Calculated properties

According to r²SCAN+rVV10, CdCoAl4O8 (space group F-43m, cubic) has a magnetic moment of 0.21 μB/atom. At the DFT (r2SCAN) level, a sheet of Ge2S3Se (on the lattice of Sn2S3Se) shows a hole mass (harmonic mean over directions) of 0.346 m_e. At the DFT (r2SCAN) level, Co3CuIn2 (space group P3m1) (at 4.5 GPa) shows a magnetic moment of 0.89 μB/atom. According to DFT (r2SCAN), Li2LaNi (space group Cmcm, orthorhombic) has a density of 4.277 g/cm³, a mean distance to the nearest neighbour of 2.680 Å, a lattice constant a of 3.758 Å, a lattice constant b of 9.688 Å, a lattice constant c of 9.021 Å and a mean distance from the Li site to its 12 nearest neighbours of 3.116 Å. At the rev-vdW-DF2 level, Pb2Zn2SeTe3 (space group P3m1) shows a volume of 36.0 Å³/atom. At the DFT (r2SCAN) level, RuPd2NiSi4 (space group Pm, monoclinic) shows a shortest distance from Ru to its first shell of neighbours of 2.424 Å and a longest distance from Ru to its first shell of neighbours of 2.511 Å. According to PET-MAD-S 1.6 (machine-learned potential), VMoSiC3 (space group P3m1, trigonal) has an elastic constant C44 of 62.99 GPa, a Poisson's ratio (Hill average) of 0.318, a longitudinal speed of sound in a polycrystal of 8.054 km/s, a transverse speed of sound in a polycrystal of 4.159 km/s and an elastic Debye temperature of 613.8 K. According to r²SCAN+D3(BJ), Hf2Zr2Se7Te (space group Pm) (+1.5% uniaxial strain along [100]) has a volume of 26.4 Å³/atom.